[RPBE] diffusion of the Si self-interstitial along the coincidence interface of tetragonal WSi2(110) with N-terminated TiN(111), matched at 4:9 surface cells, rotated by 0.2°, TiN strained by 1.2% and 0.4% (remark: the same calculation in r2SCAN missed its lab check; an idealized interface): E_segr vs the same defect in bulk WSi2 (<0 = bound) = -5.56 eV
[DFT-PBEsol] diffusion of the Si vacancy along the (211) twin boundary in C11b WSi2 (remark: not checked against measurements): E_segr vs the same defect in bulk WSi2 (<0 = bound) = -0.62 eV